Calculated properties

We ran HSEsol on the complex formed by a magnesium-on-gallium substitution and an aluminum-on-gallium substitution (Mg_{Ga}–Al_{Ga}) in monoclinic gallium sesquioxide (lowest-energy configuration for each charge state) (remark: the supercell may bias an open shell's anisotropy; not checked against measurements) and found that its slope of the formation energy with tensile biaxial strain in the (001) plane (charge 0) is -11 meV/% and its slope of the formation energy with tensile strain under uniaxial stress along [100] (charge 0) is -1 meV/%.

We ran HSE06 hybrid DFT on La on Hf's site next to W on Hf's site in monoclinic HfO2 [P21/c] (in its lowest form at each charge) (remark: the supercell may bias an open shell's anisotropy; not checked against measurements) and found that its slope of the formation energy with tensile biaxial strain in the (001) plane (charge -1, Fermi level at the valence band top) is -226 meV/% and its slope of the formation energy with tensile strain under uniaxial stress along [100] (charge -1, Fermi level at the valence band top) is -112 meV/%.

We ran HSE06 hybrid DFT on the complex formed by a titanium-on-magnesium substitution and a lithium-on-magnesium substitution (Ti_{Mg}–Li_{Mg}) in rock-salt magnesium monoxide (lowest-energy configuration for each charge state) (remark: the supercell may bias an open shell's anisotropy; not checked against measurements) and found that its slope of the formation energy with tensile biaxial strain in the (001) plane (charge -1, Fermi level at the valence band top, minimum over orientations) is -67 meV/%, its slope of the formation energy with tensile biaxial strain in the (001) plane (charge -1, Fermi level at the valence band top, maximum over orientations) is -31 meV/%, its slope of the formation energy with tensile strain under uniaxial stress along [110] (charge -1, Fermi level at the valence band top, minimum over orientations) is -32 meV/% and its slope of the formation energy with tensile strain under uniaxial stress along [110] (charge -1, Fermi level at the valence band top, maximum over orientations) is -12 meV/%.

When the complex formed by a niobium-on-zirconium substitution and a gallium-on-zirconium substitution (Nb_{Zr}–Ga_{Zr}) in monoclinic zirconium(IV) oxide [P21/c] (lowest-energy configuration for each charge state) is calculated with r2SCAN meta-GGA (remark: the pair may not be bound; the supercell may bias an open shell's anisotropy; not checked against measurements), the slope of the formation energy with tensile biaxial strain in the (001) plane (charge -2, Fermi level at the valence band top) is 44 meV/% and the slope of the formation energy with tensile strain under uniaxial stress along [100] (charge -2, Fermi level at the valence band top) is -69 meV/%.

When La on Al's site next to a vacancy of O in alpha-Al2O3 [R-3c] (in its lowest form at each charge) is calculated with DD-r2SCAN (remark: the supercell may bias an open shell's anisotropy; not checked against measurements), the slope of the formation energy with tensile biaxial strain in the (001) plane (charge +1, Fermi level at the valence band top) is -394 meV/%, the slope of the formation energy with tensile strain under uniaxial stress along [100] (charge +1, Fermi level at the valence band top, minimum over orientations) is -169 meV/% and the slope of the formation energy with tensile strain under uniaxial stress along [100] (charge +1, Fermi level at the valence band top, maximum over orientations) is -97 meV/%.

When the complex formed by a hydrogen interstitial and an aluminum-on-silicon substitution (H_{i}–Al_{Si}) in α-quartz silicon(IV) oxide (lowest-energy configuration for each charge state) is calculated with HSE06 hybrid DFT (remark: the supercell may bias an open shell's anisotropy; not checked against measurements), the slope of the formation energy with tensile biaxial strain in the (001) plane (charge +1, Fermi level at the valence band top) is -63 meV/%, the slope of the formation energy with tensile strain under uniaxial stress along [100] (charge +1, Fermi level at the valence band top, minimum over orientations) is -51 meV/% and the slope of the formation energy with tensile strain under uniaxial stress along [100] (charge +1, Fermi level at the valence band top, maximum over orientations) is 0 meV/%.

When a vanadium-on-yttrium substitution in bixbyite yttrium sesquioxide (lowest-energy configuration for each charge state) is calculated with HSE06 hybrid DFT (remark: the supercell may bias an open shell's anisotropy; not checked against measurements), the slope of the formation energy with tensile biaxial strain in the (001) plane (charge 0) is 116 meV/%, the slope of the formation energy with tensile strain under uniaxial stress along [110] (charge 0, minimum over orientations) is 34 meV/% and the slope of the formation energy with tensile strain under uniaxial stress along [110] (charge 0, maximum over orientations) is 59 meV/%.

When the complex formed by a tungsten-on-hafnium substitution and a carbon-on-oxygen substitution (W_{Hf}–C_{O}) in HfZrO4 (hafnium zirconate) [Pc] (ordered phase of the alloy, minimum-energy defect configuration at each q) is calculated with DD-r2SCAN (remark: the supercell may bias an open shell's anisotropy; not checked against measurements), the slope of the formation energy with tensile biaxial strain in the (001) plane (charge -1, Fermi level at the valence band top) is -81 meV/% and the slope of the formation energy with tensile strain under uniaxial stress along [100] (charge -1, Fermi level at the valence band top) is -9 meV/%.